First-principles data

## LaYAl₂O₆ [R32, No. 155], +2.4% uniaxial strain along [0001], other dimensions held
PBEsol results
hole effective mass mh* harmonically averaged over directions: 1.661 m0
strain energy: 6.585 meV per atom
axial stress under uniaxial loading (tensile positive): 8.474 GPa

## BiAlO₃ [R3m, No. 160]
LDA (VWN) results
conduction-band effective mass: 0.30 m0

## zinc-blende BP [F-43m]
PBE+D3 results
calculated bandgap energy: 1.36 eV
measured: band gap = 2.0 eV (adamantine, 300 K)

## wurtzite ZnO [P63mc], +1.5% biaxial strain in the (0001) plane, other dimensions held
MACE-MPA-0 (machine-learned potential) results
strain energy: 5.016 meV per atom
mean in-plane stress σ∥ (positive = tensile): 4.145 GPa